{"formula": "W2S3Se", "sg": "P1", "case": "P atom occupying a S lattice site (P_S) (site 2 of 3), substitution level 1/18", "xc": "DFT-LDA", "remark": "doubtful: it includes the strain energy of another functional's geometry", "ΔE_sub [eV]": 2.03}
{"formula": "Ag3Cu7(110) surface", "sg": "P4/mmm", "case": "6.0 Å thick", "xc": "HSE", "calculated band gap [eV]": 0.00}
{"formula": "Ta2Se", "sg": "P4/nmm", "xc": "r2SCAN+D3(BJ)-ATM", "density of states N(E) averaged over approximately E_F ± 0.4 eV [states/eV per atom]": 0.557}
{"formula": "AgSn2Bi", "sg": "P21/m", "xc": "GGA-PBEsol", "density of states N(E) averaged over approximately E_F ± 0.2 eV [states/eV per atom]": 0.461, "VRH shear modulus G [GPa]": 9.37, "Hill-averaged Young's modulus [GPa]": 26.78, "VRH Poisson's ratio": 0.430, "longitudinal wave velocity of the polycrystalline aggregate [km s⁻¹]": 2.875, "shear sound speed (polycrystalline) [km s⁻¹]": 1.009}
{"formula": "Al5As2Sb3", "sg": "Cm", "xc": "HSE12s", "calculated smallest direct gap [eV]": 1.989}
{"formula": "Y4Ni4Ga", "sg": "C2/m", "xc": "r²SCAN", "formation enthalpy [eV/atom]": -0.48}
{"formula": "Mg3IrAu2", "sg": "P4/mmm", "case": "(110) surface, 6.6 Å film", "xc": "GGA-PBEsol", "surface formation energy [J/m²]": 1.32}
{"formula": "Ge4SeTe2S", "sg": "Cm", "xc": "evGW@r2SCAN", "remark": "doubtful", "E_onset (α = 10 μm⁻¹) [eV]": 0.764, "reflectivity at 589 nm [%]": 69.70, "real refractive index (589 nm)": 3.920, "k at 589 nm": 5.249, "real refractive index (193 nm)": 1.155, "k at 193 nm": 2.256}
{"formula": "Cs2CuBrCl6", "sg": "I4/mmm", "xc": "SG4", "remark": "doubtful: it includes the strain energy of another functional's geometry", "formation enthalpy [eV/atom]": -1.02}
{"formula": "Hf3RuCu2(110) surface", "sg": "P4/mmm", "case": "9.1 Å thick", "xc": "GGA-PBEsol", "density of states N(E) averaged over approximately E_F ± 0.2 eV [states/eV per atom]": 0.823}
{"formula": "FeCo5Zn2(100) surface", "sg": "I4/mmm", "case": "5.9 Å thick", "xc": "GGA-PBEsol", "surface formation energy [J/m²]": 2.32}
{"formula": "Ti6W3Co2Ni", "sg": "Cmmm", "xc": "r²SCAN", "remark": "doubtful: the cells may be in different spin or electronic states, so their differences needn't come from the stated change", "density of states N(E) averaged over approximately E_F ± 0.4 eV [states/eV per atom]": 0.855, "VRH shear modulus G [GPa]": 62.49, "Hill-averaged Young's modulus [GPa]": 168.9}
{"formula": "SrPt4Ga2Al", "sg": "R-3m", "case": "Ca atom occupying a Sr lattice site (Ca_Sr), substitution level 1/4", "xc": "mBEEF", "remark": "doubtful: it includes the strain energy of another functional's geometry", "ΔE_sub [eV]": 0.00}
{"formula": "RbKSc2S4", "sg": "P-6m2", "case": "neutral S vacancy (V_S) (site 2 of 2), simulation box of 32 atoms", "xc": "AM05", "remark": "doubtful", "total spin magnetic moment of the cell [Bohr magnetons]": 0.326, "highest spin magnetic moment among all atomic sites [Bohr magnetons]": 0.032}
{"formula": "Rh3Pd(100) surface", "sg": "I4/mmm", "case": "5.7 Å thick", "xc": "TASK", "calculated band gap [eV]": 0.00}
{"formula": "CaIrIn2", "sg": "Cmcm", "xc": "HSE", "density of states N(E) averaged over approximately E_F ± 0.2 eV [states/eV per atom]": 0.371}